Calculated properties

Compound; Space group; Case; Method; Result
tin dichloride (SnCl2); -; sheet, at the lattice parameters of PbCl2; DFT-PBE; "mean distance to the nearest neighbour 2.908 Å; height between the outermost atoms 2.859 Å; mean distance from the Sn site to its 6 nearest neighbours 2.908 Å"
Al3 Pt2; P-3m1, #164; (0001) in-plane biaxial strain of -2.4%, no out-of-plane cell relaxation; DFT-PBEsol; "mean distance to the nearest neighbour 2.486 Å; shortest distance from Pt to its first shell of neighbours 2.477 Å; longest distance from Pt to its first shell of neighbours 2.928 Å"
Fe6 Ge6 Zr1; P6/mmm, #191; (11-20) in-plane biaxial strain of +2.4%, no out-of-plane cell relaxation; DFT-r2SCAN; "mean distance to the nearest neighbour 2.585 Å; shortest distance from Ge to its first shell of neighbours 2.551 Å; longest distance from Ge to its first shell of neighbours 2.860 Å"
Co1 Ge4 Pt3; Pm, #6; (001) in-plane biaxial strain of +2.25%, no out-of-plane cell relaxation; DFT-PBE; "mean distance to the nearest neighbour 2.475 Å; shortest distance from Ge to its first shell of neighbours 2.439 Å; longest distance from Ge to its first shell of neighbours 2.992 Å"
Cd2 Hg1 Mg1 Te4; Pm, #6; strained +1.12% in shear between [010] and [100]; DFT (LDA); "mean distance to the nearest neighbour 2.772 Å; shortest distance from Mg to its first shell of neighbours 2.757 Å; longest distance from Mg to its first shell of neighbours 2.768 Å"
Mo1 Te4 W1; -; sheet, ε_biax = +0.8% in plane; DFT-PBEsol; "mean distance to the nearest neighbour 2.711 Å; height between the outermost atoms 3.591 Å; shortest distance from Te to its first shell of neighbours 2.710 Å; longest distance from Te to its first shell of neighbours 2.715 Å"
Ti6CN5; P2/m; +2.25% shear strain between [010] and [100]; DFT-PBEsol; "mean distance to the nearest neighbour 2.092 Å; shortest distance from Ti to its first shell of neighbours 2.084 Å; longest distance from Ti to its first shell of neighbours 2.141 Å"
wurtzite AlSb; P63mc; +1.5% shear strain between [11-20] and [0001]; DFT-PBEsol; "mean distance to the nearest neighbour 2.660 Å; shortest distance from Sb to its first shell of neighbours 2.660 Å; longest distance from Sb to its first shell of neighbours 2.673 Å"
NbMo; Pm-3m; on the lattice of WMo; DFT-PBE; "mean distance to the nearest neighbour 2.748 Å; mean distance from the Nb site to its 8 nearest neighbours 2.748 Å"
tin difluoride (SnF2); Fm-3m, #225; at the lattice parameters of PbF2; DFT (LDA); "mean distance to the nearest neighbour 2.517 Å; mean distance from the Sn site to its 8 nearest neighbours 2.517 Å"
yttrium monotelluride (YTe); P-6m2, #187; at the lattice parameters of ZrTe; DFT-PBE; "mean distance to the nearest neighbour 2.930 Å; mean distance from the Y site to its 6 nearest neighbours 2.930 Å"
delta′-dititanium nitride; -; (100) in-plane biaxial strain of +2%, no out-of-plane cell relaxation; DFT-PBEsol; "mean distance to the nearest neighbour 2.050 Å; shortest distance from Ti to its first shell of neighbours 2.049 Å; longest distance from Ti to its first shell of neighbours 2.104 Å"
Ga1 Li2 Sb1 Zn2; Pm, #6; (001) in-plane biaxial strain of -3.6%, no out-of-plane cell relaxation; DFT-PBE; "mean distance to the nearest neighbour 2.576 Å; shortest distance from Zn to its first shell of neighbours 2.446 Å; longest distance from Zn to its first shell of neighbours 2.931 Å"
lead monoselenide (PbSe); Fm-3m, #225; at the lattice parameters of PbS; DFT-r2SCAN; "mean distance to the nearest neighbour 2.984 Å; mean distance from the Se site to its 6 nearest neighbours 2.984 Å"
O8 Si1 Sn1 V2; Imm2, #44; at the lattice parameters of SnSiGe2O8; DFT-PBEsol; "mean distance to the nearest neighbour 1.834 Å; mean distance from the V site to its 6 nearest neighbours 1.921 Å"
Pb6 Se1 Te5; P2/m, #10; strained +3% in shear between [100] and [001]; DFT-PBEsol; "mean distance to the nearest neighbour 3.132 Å; shortest distance from Se to its first shell of neighbours 3.051 Å; longest distance from Se to its first shell of neighbours 3.127 Å"
Ca1 Mo1 O6 Pb2; Fm-3m, #225; at the lattice parameters of Ba2CaMoO6; DFT-r2SCAN; "mean distance to the nearest neighbour 2.169 Å; mean distance from the Pb site to its 12 nearest neighbours 2.976 Å"
titanium monoaluminide (TiAl); P2/m, #10; strained +1.5% in shear between [001] and [010]; DFT-PBEsol; "mean distance to the nearest neighbour 2.700 Å; shortest distance from Ti to its first shell of neighbours 2.729 Å; longest distance from Ti to its first shell of neighbours 3.276 Å"
Rh2O3(II)-type diindium trioxide; -; uniaxially strained by -3.6% along [001], zero transverse strain; DFT-PBEsol; "mean distance to the nearest neighbour 2.114 Å; shortest distance from In to its first shell of neighbours 2.104 Å; longest distance from In to its first shell of neighbours 2.296 Å"
B1 Co1 N2; P-6m2, #187; at the lattice parameters of FeBN2; rVV10; "mean distance to the nearest neighbour 1.632 Å; mean distance from the Co site to its 3 nearest neighbours 1.632 Å"
matlockite-type SrFBr; P4/nmm, #129; strained +1.8% in shear between [001] and [110]; DFT-PBEsol; "mean distance to the nearest neighbour 2.718 Å; shortest distance from F to its first shell of neighbours 2.488 Å; longest distance from F to its first shell of neighbours 2.502 Å"
N3 V1 W2; Pmn21, #31; at the lattice parameters of Nb2VN3; DFT-PBE; "mean distance to the nearest neighbour 2.159 Å; mean distance from the W site to its 6 nearest neighbours 2.189 Å"
As1 Fe3 O7; R3m, #160; at the lattice parameters of Fe3PO7; DFT-PBE; "mean distance to the nearest neighbour 1.811 Å; mean distance from the As site to its 4 nearest neighbours 1.706 Å"
LaTiGa4; P6/mmm; on the lattice of SrTiGa4; DFT-PBEsol; "mean distance to the nearest neighbour 2.654 Å; mean distance from the La site to its 12 nearest neighbours 3.345 Å"